Task: estimate the PBE0-D3(BJ)/SMD//B3LYP-D4 with no outer waters result for the aqueous complexation reaction [Ni(H2O)6]2+ + C2H3N3 = [Ni(C2H3N3)(H2O)5]2+ + H2O (ligand, in any protonation state: 1,2,3-triazole) (remark: the same calculation in ωB97M-V/SMD missed its lab check; the method's mean absolute error on like measurements is 8.8 log units; a structure keeps a stray imaginary mode).
Answer: log₁₀ K_bind (25 °C) 2.8

Q: What does harmonic transition-state theory on optB88-vdW//rev-vdW-DF2 give for the reaction N2H4* → 2 NH2* on Ru(0001) precovered with 1.9 acac per nm² (1.59 nm² cell, acac: acetylacetonate) (remark: the same calculation in rev-vdW-DF2 missed its lab check on clean surfaces' barriers; any barrier to entering the layer is left out)?
A: The log10 γ (reaction probability per gas-phase collision with the surface, no blocking by the layer, 300 °C) is 0.0.

Q: What does r2SCAN+rVV10 give for the H2O adsorption complex on OH-covered amorphous Al2O3, with 7.2 OH groups/nm² (associative (non-dissociative) adsorption at 0.90 nm⁻²) (remark: not checked against measurements; one small patch, and a learned potential made the glass; the surface is metastable, as it has a lower form)?
A: The ΔE_ads (negative means binding) is -0.96 eV.

Q: What does r2SCAN+rVV10 give for a substrate-free ZrO2 film with a thickness of 3 cation layers, cut parallel to the (001) plane of the polar Pca21 crystal (polarization along the c axis, (1×2) surface cell, 1 O²⁻ added to the positive side and 1 removed from the negative side per 53 Å²) (remark: not checked against measurements; it may have no barrier to the lower form; only metastable; the k-mesh can miss a band edge)?
A: The surface ionization energy at the positive end of the polarization is 7.79 eV, the ionisation energy at the polarisation's negative face is 7.10 eV, the electron affinity (EA) on the face with positive polarisation charge is 4.43 eV, the EA of the negatively polarized surface is 3.74 eV and the calculated band-gap energy (counting any surface states) is 3.36 eV.

Task: estimate the ωB97M-V//ωB97X-D3(BJ) result for the gas-phase dissociation AlH2(vinyl)⁻ → AlH(vinyl)⁻ + H (remark: not checked against measurements).
Answer: energy change on dissociation at 0 K 2.76 eV

Task: estimate the RPBE//rev-vdW-DF2 result for the elementary step CH2NCH2* + * → CH2NCH* + H* on Ir(111) (remark: not checked against measurements).
Answer: ΔEr (each adsorbed species calculated separately) -0.37 eV

Task: estimate the optB88-vdW//rev-vdW-DF2 result for the SiF4* → SiF3* + F* step on the Si-terminated RhSi(011) slab (MnP prototype, axes b < a < c) (remark: not checked against measurements).
Answer: ΔEr (each adsorbed species calculated separately) -1.00 eV

Task: estimate the DFT-r2SCAN result for a vacant O site next to substitutional Si on the Ga site (Va_{O}–Si_{Ga}) in monoclinic InGaZnO4 [No. 10] (ordered cation arrangement, O site bonded to 1 Ga and 3 In at 2.15 Å on average, net magnetization 0 μB (q = +3), 1 μB (q = +2)) (remark: one charge is never the lowest (negative U); the pair isn't bound at some charges; from an extrapolated curve; such barriers missed their lab check, and real ones can be far lower).
Answer: classical electron capture barrier at charge +3 from the configuration coordinate diagram 0.10 eV, Marcus electron-capture barrier, q = +3 0.11 eV and Marcus barrier for hole capture in charge state +2 0.31 eV

Task: estimate the DFT-r2SCAN result for an In atom (bonded to 5 O; 3.85 Å from the defect) at an O vacancy (charge +2; the missing O was bonded to 1 Ga and 3 Zn; nearest metals Zn at 2.2 Å, Ga at 2.5 Å, Zn at 2.6 Å, Zn at 2.7 Å and Zn at 3.4 Å) in a-In–Ga–Zn–O with cation ratio In:Ga:Zn = 1:3:6 (remark: such values missed their lab check, which had only other elements; a learned potential made the glass; the sign means little, as η is near 1).
Answer: ¹¹⁵In quadrupole coupling C_Q (eQV_zz/h) 197 MHz and η (EFG) 0.94

Q: What does transition-state theory on optB88-vdW//r2SCAN+rVV10 give for tetrakis(dimethylamido)hafnium adsorbed on a full inhibitor layer of 1-hexyne (bound by BuCCH → C6H9* + ½ H2; 5.4 per nm²) on bare W(110) (1.48 nm² cell) (remark: not checked against measurements; with estimated vibrations)?
A: The log10 of the rate coefficient for molecular desorption in s⁻¹ at 150 °C is 10.3 and the log10 of the rate coefficient for molecular desorption in s⁻¹ at 250 °C is 12.0.

Q: What does ωB97X-D3(BJ) give for gaseous RuOCl3 (name: trichlorooxoruthenium)?
A: The minimum Cl atomic spin population (Hirshfeld) is 0.03 and the maximum Hirshfeld spin population on a single Cl atom is 0.08.

Q: What does DFT-HSE06 give for wurtzite Al0.67Sc0.33N with Ga on 8.33% of the cation sites (stress-free, one quasi-random Al28Sc16Ga4N48 cell)?
A: The static dielectric constant perpendicular to c at fixed strain is 9.37 and the static dielectric constant parallel to c at constant strain, ε∥^S is 12.86.

Task: estimate the ωB97M-V//ωB97X-D3(BJ) result for the reactant complex of the gas-phase protolysis AlCl3 + HCOOH → Al(HCOO)Cl2 + HCl (singlet) (remark: not checked against measurements).
Answer: H_rel (298 K, separated reactants as zero) -134.8 kJ/mol

Task: estimate the RPBE result for a single Cu adatom on the Mo(110) surface alloy with 25 at.% W in the outermost layer (remark: not checked against measurements; the added element's arrangement is assumed).
Answer: hopping barrier along the easiest diffusion direction 0.274 eV

Q: What does CCSD(T)//ωB97X-D3(BJ) give for the gas-phase dissociative electron attachment e⁻ + SbHMe2 → SbMe2⁻ + H (remark: not checked against measurements)?
A: The thermochemical threshold at 0 K is 1.90 eV.

Q: What does r2SCAN+rVV10 give for the reaction Si-O + H2O → Si-OH + H-O of one molecule with one Si-O bond in amorphous phase of Zn2SiO4 (local environment of one typical 1.66 Å bond: 4 O around the attacked Si, 2 Si and 1 Zn around the leaving O, whose remaining bonds make 120° and 121° with that bond) (remark: a learned potential made the glass; other bonds change too; includes a lasting rearrangement of the glass)?
A: The ZPE correction to the energy of the reactant complex (relative to the isolated molecule and pristine glass) is 0.13 eV and the zero-point energy correction to the reaction energy (relative to the free gas and the empty glass) is 0.08 eV.

Q: What does LAK on r2SCAN geometries give for β-Ga2O3 (C2/m) containing Al_Ga defects at 6.3×10²⁰ cm⁻³ (1.67% of all Ga sites) (neutral dopant in a periodic supercell, site coordinated by 6 O, undoped r2SCAN lattice parameters, Cs site symmetry, without SOC) (remark: not checked against measurements; another form is close in energy, and other methods may prefer it)?
A: The rms electron–defect scattering matrix element of the dopant multiplied by supercell volume Ω, for q = 0.56 Å⁻¹ at 0.92 eV from the conduction band edge is 33 eV Å³.

Q: What does rev-vdW-DF2 give for O in place of one Si atom 3.1 Å below the Ni-terminated δ-Ni2Si(100) surface (axes b < a < c, O relaxes off the site) (remark: this method missed its lab check on pure metals; the clean slab may be magnetic)?
A: The substitution energy of O for Si (O referenced to gas-phase H2O minus H2, Si to solid Si) is 3.78 eV.

Task: estimate the DFT-r2SCAN result for interstitial Li diffusion in hexagonal WC [No. 187].
Answer: Bader charge on Li at the saddle point 0.73 e, μ(Li) at the transition state 0.0 μB, relaxation volume at the saddle point 7.7 Å³, d_min(Li-C) at the TS 1.77 Å and d_min(Li-W) at the TS 2.20 Å

Q: What does DFT-r2SCAN give for (Mg_Ga + H) near the a-SiO2/a-InGaZnO4 interface (model 2) (3.9 Å into the a-InGaZnO4 from interface 1) (remark: one site in one model; one charge is only metastable; the glass itself may hold the carrier; the same calculation in HSE06 missed its lab check)?
A: The +1/0 trap level above the valence band edge of amorphous InGaZnO4 is -0.30 eV.

Q: What does PBEsol ΔSCF on r2SCAN geometries give for substitutional Sb on the Sn site next to substitutional Al on the Sn site (Sb_{Sn}–Al_{Sn}) in rutile SnO2 [No. 136] (charge 0, atom: O with 1 Sb at 1.99 Å, 1 Al at 2.02 Å and 1 Sn at 2.09 Å, 2.0 Å from the defect) (remark: such values missed their lab check)?
A: The O 1s binding energy shift with respect to the pristine bulk is 0.08 eV.

Task: estimate the r2SCAN+rVV10 result for the band of the antisymmetric Hf-O stretch of O bonded to three Hf (mixed with the skeletal bend at Hf bonded to seven O; one mode per cell) at the reacting site after the step HfCl4 → HfCl3* + Cl* on bare (-111) surface of monoclinic HfO2 (1.3 nm² per periodic cell) (remark: the product may have lower forms).
Answer: average interatomic distance in the bonds that stretch 1.950 Å, Cartesian harmonic force constant k coupling the two atoms along their bond 16.4 eV/Å² and proportion of the band due to the named motion 54 %

Task: estimate the r2SCAN+rVV10 result for rock salt GaN with Be on 6.25% of the cation sites and compensating vacancies on 2.08% of the N sites (stress-free, one quasi-random Ga45Be3N47 cell) (remark: not checked against measurements).
Answer: a lattice parameter 4.214 Å

Q: What does B2GP-PLYP-D3(BJ)//ωB97X-D3(BJ) give for the gas-phase dissociative ionization e⁻ + SnCp(OH) → Sn(OH) + Cp⁺ + 2 e⁻ (remark: not checked against measurements)?
A: The thermochemical threshold at 0 K is 11.00 eV.

Task: estimate the DFT-HSE06 result for an N atom (bonded to 3 Al at 1.77 to 1.82 Å; 0.2 Å from the defect's centre; 1.0 Å into the amorphous Al2O3 from the interface at the N face (000-1) of Al0.25Ga0.75N) at an O vacancy (charge 0; 1.1 Å into the amorphous Al2O3 from the interface at the N face (000-1) of Al0.25Ga0.75N) in a stack of Al2O3/Al0.25Ga0.75N(0001) (remark: one small model of the interface; the glass has partly ordered; atoms move off their sites).
Answer: N IAO charge (ground state) -1.15 e

Q: What does LAK on r2SCAN geometries give for a Ga atom (bonded to 5 O; 2.41 Å from the defect) at interstitial H (charge -1; as a hydroxyl; nearest metals Ga at 2.4 Å, Ga at 2.4 Å, Zn at 2.9 Å, Ga at 2.9 Å and Ga at 3.3 Å) in amorphous Ga-Zn oxide (Ga:Zn = 5:1) (remark: such values missed their lab check; a learned potential made the glass; metals trap two of the electrons, and in HSE06 such forms are almost never as stable as charge +1)?
A: The ⁷¹Ga quadrupolar coupling constant C_Q is 17.5 MHz.

Q: What does B2GP-PLYP-D3(BJ)//ωB97X-D3(BJ) give for the gas-phase dissociative ionization e⁻ + RuO2I → RuO2 + I⁺ + 2 e⁻ (remark: not checked against measurements; includes a large, rough spin-orbit shift)?
A: The thermochemical threshold at 0 K is 12.79 eV.

Q: What does HSE06 (partly with r2SCAN force constants) + T-matrix and Boltzmann transport give for substitutional Sr on the Si site (Sr_{Si}) in 4H-SiC (4H, Si(k) site, q = -2, defect concentration 1×10²⁰ cm⁻³, free-carrier scattering neglected, directionally averaged) (remark: the same calculation in r2SCAN missed its lab check on dopants that give free carriers; the defect's scattering is probably a little low; may not be converged in the phonon mesh; from a small supercell, whose images affect the defect strongly)?
A: The κL reduction at 300 K is 69 % and the defect-induced thermal resistivity at 300 K is 4.7 m K/kW.

Q: What does DFT-r2SCAN give for AlN [P63mc] (wurtzite structure, in uniaxial strain normal to (10-10), lateral lattice held)?
A: The true stress σ at a tensile strain of 18% is 47.1 GPa, the true stress σ at a tensile strain of 19.5% is 46.9 GPa and the true stress σ at a tensile strain of 21% is 44.2 GPa.

Task: estimate the r2SCAN-D4//ωB97X-D3(BJ) result for the gas-phase dissociative ionization e⁻ + Ge(OH)(acac) → Ge(OH)⁺ + acac + 2 e⁻ (acac: acetylacetonato) (remark: not checked against measurements).
Answer: thermochemical threshold at 0 K 11.02 eV

Q: What does harmonic transition-state theory on optB88-vdW//rev-vdW-DF2 give for the reaction cyclo[CH(SiH)CHCHCHCH]* → cyclo[CH(Si)CHCHCHCH]* + H* on Si-terminated ZrSi2(021) (axes c < a < b) (remark: the same calculation in rev-vdW-DF2 missed its lab check on barriers; the barrier may be too low, as DFT didn't follow the whole path)?
A: The decadic logarithm of the forward rate coefficient in s⁻¹ at 200 °C is 11.1, the decadic logarithm of the forward rate coefficient in s⁻¹ at 300 °C is 11.8, the decadic logarithm of the forward rate coefficient in s⁻¹ at 400 °C is 12.3 and the common logarithm of the rate constant of the back reaction in s⁻¹ per site, at 300 °C and unit coverages is 5.9.

Task: estimate the ωB97X-D3(BJ) result for gaseous PCl2(OiPr)⁻ (doublet, anion of: dichloro(isopropoxy)phosphine).
Answer: isopropoxide Hirshfeld spin population 0.11